Calculated properties

With transition-state theory with Eckart tunneling on PBE0-D3(BJ)//ωB97X-D3(BJ), we obtain for the metathesis reaction SiH₃N(CH₃)₂ + SiCl(CH₃)₃ → SiH₂ClN(CH₃)₂ + SiH(CH₃)₃ in the gas phase (remark: not checked against measurements) a log10 of the rate constant in cm³ molecule⁻¹ s⁻¹ (100 °C, high-pressure limit) of -36.3, a log10 of the rate constant in cm³ molecule⁻¹ s⁻¹ (200 °C, high-pressure limit) of -31.9, a log10 of the rate constant in cm³ molecule⁻¹ s⁻¹ (300 °C, high-pressure limit) of -29.0 and a log10 of the rate constant in cm³ molecule⁻¹ s⁻¹ (400 °C, high-pressure limit) of -26.9.
With transition-state theory with Eckart tunneling on CCSD(T)//ωB97X-D3(BJ), we obtain for the gas-phase oxidative addition of CH₄ to Co(CH₂CHCH₂)(CO)₂ to form CoH(CH₂CHCH₂)(CH₃)(CO)₂ (remark: the same calculation in ωB97M-V missed its lab check on rates; a large T1 diagnostic; may be far slower at low pressure; its basis overbinds saddles with such heavy atoms, so the barrier is probably too low) a log10 of the rate constant in cm³ molecule⁻¹ s⁻¹ (100 °C, high-pressure limit) of -28.4, a log10 of the rate constant in cm³ molecule⁻¹ s⁻¹ (200 °C, high-pressure limit) of -25.2, a log10 of the rate constant in cm³ molecule⁻¹ s⁻¹ (300 °C, high-pressure limit) of -23.1 and a log10 of the rate constant in cm³ molecule⁻¹ s⁻¹ (400 °C, high-pressure limit) of -21.6.
Calculations on the insertion MoBr₄(g) + SiF₂(g) → Mo(SiBrF₂)Br₃(g) with transition-state theory with Eckart tunneling on PW6B95-D3(BJ)//ωB97X-D3(BJ) (remark: the same calculation in ωB97M-V missed its lab check on rates; in ωB97M-V at 300 °C it's limited by collisions, so only an upper bound; a lower saddle may exist; overstated, as the saddle lies below the reactants; may be far slower at low pressure) yield a log10 of the rate constant in cm³ molecule⁻¹ s⁻¹ (100 °C, high-pressure limit) of -9.5, a log10 of the rate constant in cm³ molecule⁻¹ s⁻¹ (200 °C, high-pressure limit) of -9.5, a log10 of the rate constant in cm³ molecule⁻¹ s⁻¹ (300 °C, high-pressure limit) of -9.5 and a log10 of the rate constant in cm³ molecule⁻¹ s⁻¹ (400 °C, high-pressure limit) of -9.5.
Calculations on VOCl₃ + H₂O₂ → VO(OOH)Cl₂ + HCl (gas-phase protonolysis) with transition-state theory with Eckart tunneling on PW6B95-D3(BJ)//ωB97X-D3(BJ) (remark: the same calculation in ωB97M-V missed its lab check on rates) yield a log10 of the rate constant in cm³ molecule⁻¹ s⁻¹ (100 °C, high-pressure limit) of -21.5, a log10 of the rate constant in cm³ molecule⁻¹ s⁻¹ (200 °C, high-pressure limit) of -20.0, a log10 of the rate constant in cm³ molecule⁻¹ s⁻¹ (300 °C, high-pressure limit) of -19.0 and a log10 of the rate constant in cm³ molecule⁻¹ s⁻¹ (400 °C, high-pressure limit) of -18.2.